{"formula": "vapor-phase elimination of atomic Cl from InCl3(AsH3) to give InCl2(AsH3)", "xc": "B2GP-PLYP-D3(BJ)//ωB97X-D3(BJ)", "remark": "not checked against measurements", "energy required to break the bond at T = 0 K [eV]": 3.87}
{"formula": "vapor-phase elimination of atomic F from NbOF3 to give NbOF2", "xc": "PBE0-D3(BJ)//ωB97X-D3(BJ)", "remark": "not checked against measurements", "energy required to break the bond at T = 0 K [eV]": 6.11}
{"formula": "the gas-phase dissociation WSF3 → WSF2 + F", "xc": "B2GP-PLYP-D3(BJ)//ωB97X-D3(BJ)", "remark": "not checked against measurements", "energy required to break the bond at T = 0 K [eV]": 4.86}
{"formula": "the gas-phase dissociation TiF3(NH3) → TiF2(NH3) + F", "xc": "PBE0-D3(BJ)//ωB97X-D3(BJ)", "remark": "not checked against measurements", "energy required to break the bond at T = 0 K [eV]": 5.96}
{"formula": "gas-phase dissociation Al(iPr)3 → Al(iPr)2 + iPr", "xc": "PBE0-D3(BJ)//ωB97X-D3(BJ)", "remark": "not checked against measurements", "energy required to break the bond at T = 0 K [eV]": 2.82}
{"formula": "V(CF3)Cl3 → VCl3 + CF3 (gas phase)", "xc": "B2GP-PLYP-D3(BJ)//ωB97X-D3(BJ)", "remark": "not checked against measurements", "energy required to break the bond at T = 0 K [eV]": 1.75}
{"formula": "the gas-phase dissociation norbornadiene → C7H7 (SMILES C1=CC2C=C[C]1C2) + H", "case": "parent molecule: bicyclo[2.2.1]hepta-2,5-diene", "xc": "ωB97M-V//ωB97X-D3(BJ)", "remark": "not checked against measurements", "energy required to break the bond at T = 0 K [eV]": 4.67}
{"formula": "the gas-phase dissociation CrO2Br2 → CrOBr2 + O", "xc": "ωB97M-V//ωB97X-D3(BJ)", "remark": "not checked against measurements; unsure, as CCSD(T) disagrees; the double hybrid and the other functionals disagree", "energy required to break the bond at T = 0 K [eV]": 3.42}
{"formula": "vapor-phase elimination of atomic H from HNCO to give NCO", "case": "parent molecule: isocyanic acid", "xc": "r2SCAN-D4//ωB97X-D3(BJ)", "remark": "not checked against measurements", "energy required to break the bond at T = 0 K [eV]": 4.61}
{"formula": "gas-phase dissociation GaMe2(OAc) → GaMe2 + OAc", "xc": "B2GP-PLYP-D3(BJ)//ωB97X-D3(BJ)", "remark": "not checked against measurements", "energy required to break the bond at T = 0 K [eV]": 5.03}
{"formula": "gas-phase dissociation Mo(PhEt)(CO)3 → Mo(CO)3 + PhEt", "case": "PhEt: ethylbenzene", "xc": "PBE0-D3(BJ)//ωB97X-D3(BJ)", "remark": "not checked against measurements", "energy required to break the bond at T = 0 K [eV]": 2.69}
{"formula": "vapor-phase elimination of atomic Cl from CuCl(OH2) to give Cu(OH2)", "xc": "r2SCAN-D4//ωB97X-D3(BJ)", "remark": "not checked against measurements", "energy required to break the bond at T = 0 K [eV]": 4.78}
{"formula": "the gas-phase dissociation BMe(OtBu) → BMe + OtBu", "xc": "r2SCAN-D4//ωB97X-D3(BJ)", "remark": "not checked against measurements", "energy required to break the bond at T = 0 K [eV]": 4.96}
{"formula": "vapor-phase elimination of atomic H from CH2FCN to give CHFCN", "case": "parent molecule: fluoroacetonitrile", "xc": "r2SCAN-D4//ωB97X-D3(BJ)", "remark": "not checked against measurements", "energy required to break the bond at T = 0 K [eV]": 3.59}
{"formula": "WCl5(NCO) → WCl5 + NCO (gas phase)", "xc": "B2GP-PLYP-D3(BJ)//ωB97X-D3(BJ)", "remark": "not checked against measurements", "energy required to break the bond at T = 0 K [eV]": 2.98}
{"formula": "the gas-phase dissociation Fe(CO)2 → Fe(CO) + CO", "xc": "PBE0-D3(BJ)//ωB97X-D3(BJ)", "remark": "not checked against measurements; a ground state's spin is unsure", "energy required to break the bond at T = 0 K [eV]": 1.44}